| Compound | Symmetry | Case | Theory | Remark | Result |
|---|---|---|---|---|---|
| diamond cubic Si | Fd-3m | Au on Si's site next to Ga on Si's site, net spin 2 μB at charge 0 and 1 μB at charge -1 | DD-r2SCAN | the spin is unsure; such values missed their lab check | Franck–Condon relaxation energy in charge state 0 after a vertical transition from charge state -1 0.14 eV; S_HR in charge state 0, from the geometry of charge state -1 9.3; effective phonon energy at charge 0, 0/-1 configuration coordinate 15 meV; Franck–Condon relaxation energy in charge state -1 after a vertical transition from charge state 0 0.14 eV; S_HR in charge state -1, from the geometry of charge state 0 9.3; effective phonon energy at charge -1, 0/-1 configuration coordinate 15 meV |
| monoclinic HfO2 | P21/c | Si on Hf's site next to W on Hf's site, net spin 0 μB at charge +2 and 1 μB at charge +1 | DD-r2SCAN | such values missed their lab check | Franck–Condon relaxation energy in charge state +2 after a vertical transition from charge state +1 0.95 eV; S_HR in charge state +2, from the geometry of charge state +1 17; effective phonon energy at charge +2, +2/+1 configuration coordinate 48 meV; Franck–Condon relaxation energy in charge state +1 after a vertical transition from charge state +2 0.97 eV; S_HR in charge state +1, from the geometry of charge state +2 18; effective phonon energy at charge +1, +2/+1 configuration coordinate 47 meV |
| 4H-CSi | - | P dopant on a Si site complexed with a C antisite on the Si site (PSi–CSi), on the quasi-cubic site of Si and the quasi-cubic site of Si, net spin 1 μB at charge 0 and 0 μB at charge -1 | HISS | one charge is never the lowest (negative U); such values missed their lab check | Franck–Condon relaxation energy in charge state 0 after a vertical transition from charge state -1 0.95 eV; S_HR in charge state 0, from the geometry of charge state -1 14; effective phonon energy at charge 0, 0/-1 configuration coordinate 63 meV; Franck–Condon relaxation energy in charge state -1 after a vertical transition from charge state 0 0.64 eV; S_HR in charge state -1, from the geometry of charge state 0 9.3; effective phonon energy at charge -1, 0/-1 configuration coordinate 64 meV |
| β-N4Si3 | - | H at an interstitial site complexed with a N vacancy (H_i–V_N), on the N site with 3 Si neighbours at a mean 1.73 Å, net spin 0 μB at charge 0 and 1 μB at charge -1, in a metastable form at charge -1 | HSE06 | one charge is never the lowest (negative U); such values missed their lab check | Franck–Condon relaxation energy in charge state 0 after a vertical transition from charge state -1 0.87 eV; S_HR in charge state 0, from the geometry of charge state -1 17; effective phonon energy at charge 0, 0/-1 configuration coordinate 43 meV; Franck–Condon relaxation energy in charge state -1 after a vertical transition from charge state 0 0.78 eV; S_HR in charge state -1, from the geometry of charge state 0 16; effective phonon energy at charge -1, 0/-1 configuration coordinate 41 meV |
| α-Al2O3 | R-3c | Si on Al's site, net spin 1 μB at charge 0 and 0 μB at charge -1, in a metastable form at charge -1 | DD-r2SCAN | one charge is never the lowest (negative U); such values missed their lab check | Franck–Condon relaxation energy in charge state 0 after a vertical transition from charge state -1 2.00 eV; S_HR in charge state 0, from the geometry of charge state -1 28; effective phonon energy at charge 0, 0/-1 configuration coordinate 67 meV; Franck–Condon relaxation energy in charge state -1 after a vertical transition from charge state 0 1.86 eV; S_HR in charge state -1, from the geometry of charge state 0 27; effective phonon energy at charge -1, 0/-1 configuration coordinate 64 meV |